Computed values

At the HSE06-D3(BJ)//r2SCAN+rVV10 level, the etch step (*Si)GeHCl2 + HF(g) + H2O(g) → *SiH + GeHCl2F(g) + H2O(g) (HF breaking the last Ge-Si back bond, with H2O as the proton's relay) on H-terminated Si(111) (one H per surface Si atom) (1.15 nm² cell) (remark: its k-points omit Γ, so the gap may be too wide) shows a theoretical band gap of the thin slab before the reaction step, including surface states of 1.85 eV, a vacuum-aligned HOMO level of the starting slab of -5.78 eV, a vacuum-referenced lowest unoccupied eigenvalue of the slab prior to the step of -3.93 eV, a theoretical thin-slab bandgap (transition state, surface states included) of 1.86 eV, a theoretical thin-slab E_gap incl. surface states after reaction and desorption of any volatile product of 1.85 eV and a vacuum-aligned highest occupied level of the product slab, free of gaseous products of -5.27 eV.
According to r2SCAN+rVV10, the etch step (*O)3GeF + HF(g) + H2O(g) → (*O)2GeF2 + *OH + H2O(g) (HF breaking the Ge-O back bond, with H2O as the proton's relay; Ge in place of the reacting Si atom) on hydroxylated α-cristobalite SiO2(101) (4.9 OH/nm², single silanols) (1.63 nm² cell) (remark: the saddle covers only a later part of the step) has a theoretical thin-slab bandgap (transition state, surface states included) of 5.82 eV.
At the HSE06-D3(BJ)//r2SCAN+rVV10 level, the etch step (*N)2(*NH)Si(OH) + HF(g) + NH3(g) → (*N)2SiF(OH)···*NH2 + NH3(g) (HF adding across the Si-N back bond (to *NH), with NH3 as the proton's relay) on β-Si3N4(0001) surface with 6.0 OH groups and 6.0 NH groups per nm² (1.50 nm² cell) (remark: one edge is a state of the slab's back; the surface is metastable, as it has a lower form) shows a theoretical band gap of the thin slab before the reaction step, including surface states of 5.02 eV, a vacuum-aligned HOMO level of the starting slab of -7.26 eV, a vacuum-referenced lowest unoccupied eigenvalue of the slab prior to the step of -2.24 eV, a theoretical thin-slab E_gap incl. surface states after reaction and desorption of any volatile product of 5.00 eV, a vacuum-aligned highest occupied level of the product slab, free of gaseous products of -6.83 eV and a bottom of the slab's unoccupied states relative to vacuum at the end of the step, with any evolved gas removed of -1.82 eV.